DFT results

| Formula | Space group | Theory | Remark | Energy relative to the composition-weighted average of Mo$_{3}$VS$_{2}$Se$_{6}$ and Mo$_{3}$VTe$_{2}$Se$_{6}$ in their Pm forms [meV per atom] |
|---|---|---|---|---|
| Mo$_{3}$VTeSSe$_{6}$ | Pm | r²SCAN | doubtful: it includes the strain energy of another functional's geometry | -8.593 |